First-principles data

* low-cristobalite SiO2(101) carrying 4.9 single silanol (≡Si–OH) sites per nm², etch step (*O)SiF3 + HCl(g) + H2O(g) → *OH + H2O(g) + SiClF3(g) (HCl breaking the last Si-O back bond, with H2O as the proton's relay; once the site has reacted with 2 HF), 1.63 nm² cell: RPBE//r2SCAN+rVV10 (remark: r2SCAN+rVV10 missed its lab check on barriers; a higher saddle may lie on the way; the saddle covers only a later part of the step; the saddle may be that of another motion) transition-state energy relative to the separated reactants 1.15 eV
* GeSe2 in the amorphous state, reaction Se-Se + CH3OH → Se-OCH3 + H-Se of one molecule with one Se-Se bond, at one 2.31 Å bond picked for a low product, with the attacked Se bonded to 1 Se and 1 Ge, and the leaving Se to 1 Se and 1 Ge at an angle of 108° to the bond: rev-vdW-DF2 on r2SCAN+rVV10 geometries (remark: barely checked against measurements; a learned potential made the glass; probably about 0.2 eV too low, to judge by coupled cluster on molecules; the highest of 2 saddles) transition-state energy relative to the gas-phase molecule and pristine glass 1.63 eV, activation barrier ΔE‡ referenced to the molecule's most stable precursor state at the bond 2.10 eV
* TeO2 in the amorphous state, reaction Te-O + H2O → Te-OH + H-O of one molecule with one Te-O bond, at one 2.11 Å bond picked for a low transition state, with the attacked Te bonded to 4 O, and the leaving O to 2 Te at an angle of 125° to the bond: r2SCAN+rVV10 (remark: barely checked against measurements; a learned potential made the glass; other bonds change too; probably about 0.2 eV too low, to judge by coupled cluster on molecules) transition-state energy relative to the gas-phase molecule and pristine glass 0.06 eV, activation barrier ΔE‡ referenced to the molecule's most stable precursor state at the bond 0.60 eV
* Si(111) terminated with one F per outermost Si atom, etch step (*Si)SiF3 + Cl(g) → *Si• + SiClF3(g) (Cl• breaking the last Si-Si back bond; once the site has reacted with 2 F2), 1.15 nm² cell: RPBE//r2SCAN+rVV10 (remark: r2SCAN+rVV10 missed its lab check on barriers; an adsorbed atom starts beneath the surface; semilocal DFT tends to lower or remove radicals' barriers; without the halogen atom's spin-orbit coupling) transition-state energy relative to the separated reactants 0.18 eV